According to r2SCAN-D4/SMD//B3LYP-D4 with 12 explicit outer waters, the aqueous equilibrium [Pb(H2O)6]²⁺ + NH2OH ⇌ [Pb(NH2OH)(H2O)5]²⁺ + H2O (ligand, in any protonation state: hydroxylamine) (remark: the same calculation in ωB97M-V/SMD missed its lab check; the method's mean absolute error on like measurements is 1.9 log units) has a log10 of the stability constant at 25 °C of 3.8.

At the r2SCAN-D4/SMD//B3LYP-D4 with 12 explicit outer waters level, the aqueous equilibrium [GeCl4(H2O)] + Cl⁻ ⇌ [GeCl5(H2O)]⁻ (remark: the same calculation in ωB97M-V/SMD missed its lab check; the method's mean absolute error on like measurements is 1.9 log units; a species often fell apart among outer waters) shows a log10 of the stability constant at 25 °C of -0.6.

At the PBE0-D3(BJ)/SMD//B3LYP-D4 with 12 explicit outer waters level, the aqueous binding of C₆H₄O₂²⁻ to [Mg(H₂O)₆]²⁺ yielding [Mg(C₆H₄O₂)(H₂O)₄] + 2 H₂O (ligand, in any protonation state: catecholate) (remark: the same calculation in ωB97M-V/SMD missed its lab check; the method's mean absolute error on like measurements is 2.2 log units) shows a log10 of the stability constant at 25 °C of 11.1.

At the ωB97M-V/SMD//B3LYP-D4 with no outer waters level, the complex formation equilibrium [La(H₂O)₉]³⁺ + C₂O₄²⁻ ⇄ [La(C₂O₄)(H₂O)₇]⁺ + 2 H₂O in aqueous medium (ligand, in any protonation state: oxalate) (remark: this method missed its lab check; the method's mean absolute error on like measurements is 8.1 log units) shows a log10 of the stability constant at 25 °C of 12.5 and a standard molar Gibbs energy of reaction at 25 °C of -71.4 kJ/mol.

According to PBE0-D3(BJ)/SMD//B3LYP-D4 with 12 explicit outer waters, the binding of F⁻ to [GeF₅(H₂O)]⁻ in water to give [GeF₆]²⁻ and H₂O (remark: the same calculation in ωB97M-V/SMD missed its lab check; the method's mean absolute error on like measurements is 2.2 log units) has a log10 of the stability constant at 25 °C of 1.6.

According to ωB97M-V/C-PCM//B3LYP-D4 with no outer waters, the aqueous equilibrium [Cu(C6H4O2)(H2O)2] + C6H4O2²⁻ ⇌ [Cu(C6H4O2)2]²⁻ + 2 H2O (ligand, in any protonation state: catecholate) (remark: the same calculation in ωB97M-V/SMD missed its lab check; a ligand is largely a radical, so the oxidation state is only formal) has a log10 of the stability constant at 25 °C of 32.5.

According to ωB97M-V/C-PCM//B3LYP-D4 with no outer waters, the reaction [In(H₂O)₆]³⁺ + C₂H₄NO₂⁻ ⇌ [In(C₂H₄NO₂)(H₂O)₄]²⁺ + 2 H₂O in aqueous solution (ligand, in any protonation state: acetohydroxamate) (remark: the same calculation in ωB97M-V/SMD missed its lab check) has a log10 of the stability constant at 25 °C of 33.9.

According to ωB97M-V/SMD//B3LYP-D4 with 12 explicit outer waters plus a DLPNO-CCSD(T) correction found without them, the complex formation equilibrium [Sc(H₂O)₇]³⁺ + SO₄²⁻ ⇄ [Sc(SO₄)(H₂O)₅]⁺ + 2 H₂O in aqueous medium (ligand, in any protonation state: sulfate) (remark: the same calculation in ωB97M-V/SMD missed its lab check; the method's mean absolute error on like measurements is 2.3 log units) has a log10 of the stability constant at 25 °C of 8.7.

At the PBE0-D3(BJ)/SMD//B3LYP-D4 with no outer waters level, NH₃ binding to [Ir(NH₃)₄(H₂O)₂]³⁺ in water (giving [Ir(NH₃)₅(H₂O)]³⁺ + H₂O) (remark: the same calculation in ωB97M-V/SMD missed its lab check; the method's mean absolute error on like measurements is 8.8 log units) shows a log10 of the stability constant at 25 °C of 12.7.

According to LC-ωPBE-D3(BJ)/SMD//B3LYP-D4 with no outer waters, the displacement of one H₂O from [Ba(H₂O)₉]²⁺(aq) by HPO₄²⁻(aq) to form [Ba(HPO₄)(H₂O)₈](aq) (ligand, in any protonation state: phosphate) (remark: the same calculation in ωB97M-V/SMD missed its lab check; the method's mean absolute error on like measurements is 8.8 log units) has a log10 of the stability constant at 25 °C of 6.2.

At the r2SCAN-D4/SMD//B3LYP-D4 with 12 explicit outer waters level, the aqueous complexation reaction [Fe(H₂O)₆]³⁺ + CO₃²⁻ = [Fe(HCO₃)(OH)(H₂O)₄]⁺ + H₂O (ligand, in any protonation state: carbonate) (remark: the same calculation in ωB97M-V/SMD missed its lab check; the method's mean absolute error on like measurements is 1.9 log units) shows a log10 of the stability constant at 25 °C of 12.5.

At the PBE0-D3(BJ)/SMD//B3LYP-D4 with no outer waters level, [Ru(H₂O)₆]³⁺(aq) + C₄H₄NO₂⁻(aq) ⇌ [Ru(C₄H₄NO₂)(H₂O)₅]²⁺(aq) + H₂O (ligand, in any protonation state: succinimidate) (remark: the same calculation in ωB97M-V/SMD missed its lab check; the method's mean absolute error on like measurements is 8.8 log units) shows a log10 of the stability constant at 25 °C of 25.5.

According to ωB97M-V/SMD//B3LYP-D4 with no outer waters, NH₃ binding to [In(NH₃)₂(H₂O)₄]³⁺ in water (giving [In(NH₃)₃(H₂O)₃]³⁺ + H₂O) (remark: this method missed its lab check; the method's mean absolute error on like measurements is 8.1 log units) has a log10 of the stability constant at 25 °C of 7.0 and a standard molar Gibbs energy of reaction at 25 °C of -39.9 kJ/mol.

According to DLPNO-CCSD(T)/CBS//B3LYP-D4 plus ωB97M-V/SMD solvation with no outer waters, the aqueous equilibrium [Au(H2O)2]⁺ + C2O4²⁻ ⇌ [Au(C2O4)(H2O)]⁻ + H2O (ligand, in any protonation state: oxalate) (remark: the same calculation in ωB97M-V/SMD missed its lab check; the method's mean absolute error on like measurements is 9.5 log units) has a log10 of the stability constant at 25 °C of 12.1.

According to PBE0-D3(BJ)/SMD//B3LYP-D4 with no outer waters, the binding of the CHO₂⁻ anion to [Zn(H₂O)₆]²⁺ yielding [Zn(CHO₂)(H₂O)₅]⁺ + H₂O in water (ligand, in any protonation state: formate) (remark: the same calculation in ωB97M-V/SMD missed its lab check; the method's mean absolute error on like measurements is 8.8 log units) has a log10 of the stability constant at 25 °C of 6.1.

According to ωB97M-V/SMD//B3LYP-D4 with no outer waters, the binding of the C₂H₃O₂⁻ anion to [Ru(C₂H₃O₂)(H₂O)₅]²⁺ yielding [Ru(C₂H₃O₂)₂(H₂O)₄]⁺ + H₂O in water (ligand, in any protonation state: acetate) (remark: this method missed its lab check; the method's mean absolute error on like measurements is 8.1 log units) has a log10 of the stability constant at 25 °C of 12.7 and a standard molar Gibbs energy of reaction at 25 °C of -72.3 kJ/mol.

According to LC-ωPBE-D3(BJ)/SMD//B3LYP-D4 with no outer waters, the formation of [MoCl₆]⁻ from [MoCl₅(H₂O)] and Cl⁻ in water with release of H₂O (remark: the same calculation in ωB97M-V/SMD missed its lab check; the method's mean absolute error on like measurements is 8.8 log units) has a log10 of the stability constant at 25 °C of 10.8.

According to ωB97M-V/SMD//B3LYP-D4 with 12 explicit outer waters, the aqueous equilibrium [Cu(H2O)4]⁺ + C5H8NO2⁻ ⇌ [Cu(C5H8NO2)(H2O)] + 3 H2O (ligand, in any protonation state: L-prolinate) (remark: this method missed its lab check; the method's mean absolute error on like measurements is 1.8 log units) has a log10 of the stability constant at 25 °C of 5.4 and a standard molar Gibbs energy of reaction at 25 °C of -30.7 kJ/mol.

According to ωB97M-V/SMD//B3LYP-D4 with no outer waters, C₂H₈N₂ binding to [Fe(H₂O)₆]³⁺ in water (giving [Fe(C₂H₉N₂)(OH)(H₂O)₄]³⁺ + H₂O) (ligand, in any protonation state: ethylenediamine) (remark: this method missed its lab check; the method's mean absolute error on like measurements is 8.1 log units) has a log10 of the stability constant at 25 °C of 18.9 and a standard molar Gibbs energy of reaction at 25 °C of -107.7 kJ/mol.

According to ωB97M-V/SMD//B3LYP-D4 with 12 explicit outer waters, the reaction [Ce(H₂O)₈]³⁺ + C₅H₇O₂⁻ ⇌ [Ce(C₅H₇O₂)(H₂O)₆]²⁺ + 2 H₂O in aqueous solution (ligand, in any protonation state: acetylacetonate) (remark: this method missed its lab check; the method's mean absolute error on like measurements is 1.8 log units) has a log10 of the stability constant at 25 °C of 7.3 and a standard molar Gibbs energy of reaction at 25 °C of -41.9 kJ/mol.

At the r2SCAN-D4/SMD//B3LYP-D4 with no outer waters level, the aqueous equilibrium [Ni(NH2OH)2(H2O)4]²⁺ + NH2OH ⇌ [Ni(NH2OH)3(H2O)3]²⁺ + H2O (ligand, in any protonation state: hydroxylamine) (remark: the same calculation in ωB97M-V/SMD missed its lab check; the method's mean absolute error on like measurements is 8.8 log units) shows a log10 of the stability constant at 25 °C of 3.2.

According to r2SCAN-D4/SMD//B3LYP-D4 with no outer waters, the displacement of one H₂O from [Ba(H₂O)₉]²⁺(aq) by C₆H₄O₂²⁻(aq) to form [Ba(C₆H₄O₂)(H₂O)₈](aq) (ligand, in any protonation state: catecholate) (remark: the same calculation in ωB97M-V/SMD missed its lab check; the method's mean absolute error on like measurements is 8.8 log units) has a log10 of the stability constant at 25 °C of 12.9.

According to ωB97M-V/C-PCM//B3LYP-D4 with no outer waters, the complex-formation equilibrium Cu(H₂O)₄⁺ + CO₃²⁻ = Cu(CO₃)(H₂O)₂⁻ + 2 H₂O in aqueous medium (ligand, in any protonation state: carbonate) (remark: the same calculation in ωB97M-V/SMD missed its lab check) has a log10 of the stability constant at 25 °C of 18.2.

According to DLPNO-CCSD(T)/CBS//B3LYP-D4 plus ωB97M-V/SMD solvation with no outer waters, the formation of [CoF₄(H₂O)₂]⁻ from [CoF₃(H₂O)₃] and F⁻ in water with release of H₂O (remark: the same calculation in ωB97M-V/SMD missed its lab check; the method's mean absolute error on like measurements is 9.5 log units) has a log10 of the stability constant at 25 °C of 13.5.